Calculated properties

r2SCAN+rVV10 predicts that a surface Ni atom (bonded to 5 Si, and to C and Ni of the adsorbate; 0.3 Å above the adsorbate-free surface's top heavy atom) beside intact adsorbed Ni(CO)4 on bare NiSi(010), in the setting Pnma, whose b is the shortest axis (coverage 0.89 per nm²) (remark: the thin slab distorts; the surface is metastable, as it has a lower form; partly dissociated, with a bond stretched by over 18%; at best metastable, as a reacted form is lower) has a distance from Ni to its nearest bonded Si neighbour of 2.34 angstrom, a Ni-Si bond length (max) of 2.68 angstrom, a Ni–C bond length to the adsorbate of 1.86 angstrom and a distance from Ni to the bonded Ni atom of the adsorbate of 2.52 angstrom.